Computed values

Task: estimate the HSE06 on r2SCAN geometries result for a Zn atom (bonded to 4 O; 2.63 Å from the defect) at interstitial H (charge +1; as a hydroxyl; nearest metals Zn at 2.4 Å, Zn at 2.5 Å, Zn at 2.5 Å, Zn at 2.6 Å and Zn at 2.6 Å) in amorphous Ga-Zn-O with Ga:Zn = 1:5 (remark: such values missed their lab check; a learned potential made the glass).
Answer: C_Q (e²qQ/h) of ⁶⁷Zn 17.9 MHz

Q: What does r²SCAN give for a Zn atom (bonded to 4 O; 2.42 Å from the defect) at interstitial H (charge -1; as a hydroxyl; nearest metals Zn at 2.2 Å, Zn at 2.3 Å, Zn at 2.4 Å, Zn at 2.4 Å and Zn at 2.5 Å) in amorphous In-Zn oxide (In:Zn = 1:5) (remark: such values missed their lab check; a learned potential made the glass; metals trap two of the electrons, and in HSE06 such forms are almost never as stable as charge +1; includes a lasting rearrangement of the glass; the sign means little, as η is near 1)?
A: The C_Q (e²qQ/h) of ⁶⁷Zn is -9.1 MHz and the EFG tensor asymmetry is 0.99.

Q: What does LAK on r2SCAN geometries give for a Zn atom (bonded to 4 O; 3.98 Å from the defect) at an O vacancy holding one H (charge +1; as H on metal; the missing O was bonded to 1 In and 3 Zn; nearest metals Zn at 1.9 Å, Zn at 1.9 Å, In at 2.4 Å, Zn at 2.8 Å and In at 3.0 Å) in amorphous In-Zn-O with In:Zn = 1:2 (remark: such values missed their lab check; a learned potential made the glass; includes a lasting rearrangement of the glass)?
A: The C_Q (e²qQ/h) of ⁶⁷Zn is 38.5 MHz.

Q: What does r²SCAN give for a Zn atom (bonded to 3 O; to 4 O without the defect; 2.33 Å from the defect) at an O vacancy holding one H (charge -1; as H on metal; the missing O was bonded to 1 Ga and 2 Zn; nearest metals Ga at 1.7 Å, Zn at 2.0 Å, Zn at 2.3 Å, Zn at 2.8 Å and Ga at 3.6 Å) in amorphous Ga-Zn-O with Ga:Zn = 1:1 (remark: such values missed their lab check; a learned potential made the glass; it may ionize in a larger cell; metals trap two of the electrons)?
A: The C_Q (e²qQ/h) of ⁶⁷Zn is 45.0 MHz and the EFG tensor asymmetry is 0.85.

Task: estimate the LAK on r2SCAN geometries result for a Zn atom (bonded to 5 O; 3.61 Å from the defect) at an O vacancy holding one H (charge +1; as H on metal; the missing O was bonded to 1 Ga and 3 Zn; nearest metals Zn at 1.8 Å, Zn at 1.9 Å, Zn at 2.8 Å, Ga at 3.0 Å and Zn at 3.2 Å) in amorphous Ga-Zn-O with Ga:Zn = 1:2 (remark: such values missed their lab check; a learned potential made the glass; includes a lasting rearrangement of the glass).
Answer: C_Q (e²qQ/h) of ⁶⁷Zn 14.8 MHz

Task: estimate the HSE06 on r2SCAN geometries result for a Zn atom (bonded to 5 O; to 4 O without the defect; 3.95 Å from the defect) at an O vacancy holding two H (charge 0; as two H on metals; the missing O was bonded to 1 In and 3 Zn; nearest metals In at 2.0 Å, Zn at 2.1 Å, Zn at 2.1 Å, Zn at 2.3 Å and In at 3.3 Å) in amorphous In-Zn-O with In:Zn = 1:3 (remark: such values missed their lab check; a learned potential made the glass).
Answer: C_Q (e²qQ/h) of ⁶⁷Zn -22.3 MHz